{"compound": "AuInBi", "space_group": "P63mc", "method": "PBEsol", "bulk modulus B_0 [GPa]": 64}
{"compound": "TiTa2C2", "space_group": "Immm", "method": "r2SCAN", "theoretical density [g cm⁻³]": 11.32, "⟨d_NN⟩ [Å]": 2.154, "unit cell dimension a [Å]": 3.134, "lattice constant b [Å]": 4.359, "c-axis length [Å]": 9.314, "average distance from the Ti site to its 4 nearest neighbors [Å]": 2.188}
{"compound": "Ba2AgCuTe2F2", "space_group": "P-4m2", "system": "under 3 GPa", "method": "PBEsol", "calculated min. direct gap [eV]": 1.205}
{"compound": "AgCu2AsTe4", "space_group": "Pmn21", "method": "MACE-MPA-0 (machine-learned potential)", "remark": "without LO-TO splitting", "maximum zone-center phonon frequency (no LO-TO splitting) [cm-1]": 179}